DFT results

Formula, System, Theory, Remark, Result
O vacancy near the interface of SiO₂ on Si₀.₇₅Ge₀.₂₅(001) strained to Si, "2.0 Å into the amorphous SiO2 from interface 1, total charge 0, reaction: Si-Si + H2 → Si-H + H-Si", RPBE, one path at one site in one model; may include a change elsewhere in the stack; the reactants have a lower arrangement; not checked against measurements, ΔE_IS vs. neutral site + H₂(g) 0.58 eV
O vacancy near the interface of HfO₂ on SiO₂ on Si(001), "2.1 Å into the amorphous SiO2 from interface 3, the second interface of SiO2 with HfO2, total charge 0, reaction: Si-Si + H2 → Si-H + H-Si", r²SCAN, one path at one site in one model; not checked against measurements, "ΔE_IS vs. neutral site + H₂(g) -0.18 eV; energy at the top of the minimum-energy path relative to the unreacted neutral site and isolated H₂ 1.38 eV; final-state energy, E_FS, with the bare neutral site and H₂ in the gas phase as the energy zero -2.02 eV"
a regular Al-O bond near the interface of amorphous Al2O3 on amorphous InGaZn4O7, "0.9 Å into the amorphous Al2O3 from interface 1, total charge 0, reaction: Al-O + H2 → Al-H + H-O", r²SCAN+rVV10, one path at one site in one model; the reactants have a lower arrangement; not checked against measurements, ΔE_IS vs. neutral site + H₂(g) 0.94 eV
pristine Al–O bond near the a-Al₂O₃/bixbyite In₂O₃(001) interface, "2.0 Å into the amorphous Al2O3 from interface 2, total charge 0, reaction: Al-O + H2 → Al-H + H-O", RPBE, one path at one site in one model; may include a change elsewhere in the stack; an end point may not be fully relaxed; the path dips below its start; not checked against measurements, ΔE_IS vs. neutral site + H₂(g) 2.76 eV
oxygen vacancy (V_O) close to the interface between amorphous Al₂O₃ and amorphous In₃GaZn₂O₈, "1.4 Å into the amorphous Al2O3 from interface 2, total charge 0, reaction: the O vacancy + H2 → 2 H on its cations", HSE, one path at one site in one model; the reactants have a lower arrangement; not checked against measurements, ΔE_IS vs. neutral site + H₂(g) 0.81 eV
near-interface V_O for SiO₂ on the polar c-plane faces of 4H-SiC, "5.2 Å into the amorphous SiO2 from interface 1, the Si face, (0001), of 4H-SiC against SiO2, total charge 0, reaction: Si-Si + H2 → Si-H + H-Si", RPBE, one path at one site in one model; not checked against measurements, "ΔE_IS vs. neutral site + H₂(g) 0.38 eV; energy at the top of the minimum-energy path relative to the unreacted neutral site and isolated H₂ 2.61 eV; final-state energy, E_FS, with the bare neutral site and H₂ in the gas phase as the energy zero -0.30 eV"
an O vacancy near the interface of monoclinic HfO2(001) on amorphous SiO2, "5.9 Å into the monoclinic HfO2 from interface 1, total charge 0, reaction: among the atoms of the O vacancy + H2, a step that breaks Hf-H, Hf-H and Hf-H and forms Hf-H and Hf-H", HISS, one path at one site in one model; not checked against measurements, "ΔE_IS vs. neutral site + H₂(g) -0.96 eV; final-state energy, E_FS, with the bare neutral site and H₂ in the gas phase as the energy zero -0.84 eV"
regular Si-Ge bond near the interface of SiO2 on Ge(001), "0.2 Å into the amorphous SiO2 from interface 2, total charge 0, reaction: Si-Ge + H2 → Si-H + H-Ge", HISS, one path at one site in one model; the reactants have a lower arrangement; not checked against measurements, ΔE_IS vs. neutral site + H₂(g) 0.10 eV